First-principles data

amorphous In-Ga-Zn-O (In:Ga:Zn = 1:4:1), O atom (bonded to 3 Ga; 2.99 Å from the defect) at an O vacancy holding one H (charge +1; as H on metal; the missing O was bonded to 1 In and 3 Ga; nearest metals Ga at 1.9 Å, Ga at 2.1 Å, Ga at 2.5 Å, In at 2.5 Å and Ga at 3.2 Å) by HSE06 on r2SCAN geometries (remark: such values missed their lab check; a learned potential made the glass) → ¹⁷O NMR quadrupolar coupling parameter C_Q 5.25 MHz
aqueous cleavage of the Si-C bond of SiF3-CH2SiH3 (a cluster model of SiC or SiCO) by water (helped by NH3), associative attack at 1 molar etchant, with 3 more water molecules included explicitly by r2SCAN-D4/SMD//B3LYP-D4 (remark: this method missed its lab check) → relative Gibbs energy of the pre-reactive complex (25 °C, separated reactants as zero) 29.5 kJ/mol, Gibbs energy of activation for TS1 measured from the separated reactants (Si-O formation and H transfer, 25 °C) 30.5 kJ/mol, ΔG of the adduct intermediate with respect to the separate reactants at 25 °C -21.5 kJ/mol, Gibbs energy of the second transition state relative to the separated reactants, Si–O forms, Si–C breaks and H transfer, 25 °C 100.4 kJ/mol, product-complex free energy at 25 °C, referenced to the free reactants -119.0 kJ/mol
monoclinic (P21/c) Hf0.5Zr0.5O2 with Sc on 3.12% of cation sites and H on 1.56% of anion sites, no applied stress, one SQS realization with cell contents Zr16Hf15ScO63H by r2SCAN+rVV10 → average Bader charge per Sc atom 2.11 e, average Bader charge per Hf atom 2.72 e, average Bader charge per Zr atom 2.68 e, average Bader charge per O atom -1.35 e, average Bader charge per H atom -0.63 e
aqueous conversion of [Co(C2H3O2)(OH)(H2O)4]⁺ (octahedral, singlet, ligand bound by 1 carboxyl O) to [Co(C2H3O2)(OH)(H2O)3]⁺ (octahedral, quintet, ligand bound by 2 carboxyl O), balanced by liquid water; ligand, in any protonation state: acetate by ωB97M-V/SMD//B3LYP-D4 with no outer waters (remark: not checked against measurements) → change in standard Gibbs free energy at 25 °C 13.3 kJ/mol
OH-terminated amorphous HfO2 (6.7 OH nm⁻²), C atom (bonded to 3 H and N; one of 2 alike) of intact adsorbed SiH3(NMe2), surface concentration Γ = 0.84 nm⁻² by PBEsol ΔSCF on r2SCAN+rVV10 geometries (remark: its lab check passed, but had no case like this; one small patch, and a learned potential made the glass) → C 1s binding energy (referenced to the vacuum level of the adsorbate-free surface, calibrated to one measured line) 290.38 eV
amorphous ternary oxide containing indium and gallium in a mole ratio of 1 to 2, In atom (bonded to 6 O; 3.92 Å from the defect) at an O vacancy holding two H (charge 0; as two H on metals; the missing O was bonded to 2 Ga; nearest metals Ga at 1.7 Å, Ga at 1.9 Å, Ga at 2.6 Å, In at 3.4 Å and In at 3.5 Å) by r2SCAN (remark: not checked against measurements; a learned potential made the glass; includes a lasting rearrangement of the glass; with the core hole its sign may differ) → initial-state contribution to the In 1s binding energy shift from the average over In atoms in the defect-free film 0.24 eV, initial-state chemical shift of the In 1s XPS binding energy from the same atom's defect-free value 0.02 eV
gas-phase silylation Ir(Me-amd)(CO)2 + Si2H6 → Ir(SiH3)(CO)2 + SiH3N(C(CH3)(NCH3))(CH3), Me-amd: N,N'-dimethylacetamidinate by ωB97M-V//ωB97X-D3(BJ) (remark: not checked against measurements) → ΔHTS (298 K, singlet, step 1 of 2, vs. separated reactants) 37.9 kJ/mol
bare Nb(110) surface, ordered monolayer of the phosphonic acid C8H19O3P (R-PO(OH)2 → RPO3H* + ½ H2, R = octyl), molecular coverage 4.34 nm⁻², 1 per periodic cell by rev-vdW-DF2 (remark: not checked against measurements) → reaction energy per molecule relative to the uncoated surface and gas-phase molecules (negative = favorable) -3.67 eV, ΔE_rxn per unit area (vs uncoated surface + gas, negative if exothermic) -15.9 eV/nm², surface work function prior to functionalisation 4.68 eV